DFT (r2SCAN) gives ZnRu₄Ni₂Hf (Amm2, no. 38) ((001) biaxial strain, ε = -2.25%) a density of states within about 0.2 eV of the Fermi level of 0.864 states/eV per atom, an energy relative to the unstrained cell of 14.45 meV/atom and a mean in-plane stress, positive in tension of -7.728 GPa.

DFT (PBEsol) gives TiZrSnBaO₆ (P4mm, no. 99) a calculated band gap of 1.3 eV.

DFT (PBEsol) gives Sr2Ca2Sb2Te (I4/mmm) (remark: without LO-TO splitting) a highest zone-center phonon of 350 cm-1.

DFT (r2SCAN) predicts that Ni₆PdIr₂Mn₃ (Pmm2, no. 25) has a density of states within about 0.4 eV of the Fermi level of 0.754 states/eV per atom, a spin polarisation near the Fermi level of 0.35 % and a largest spin moment on one atom of 3.698 μB.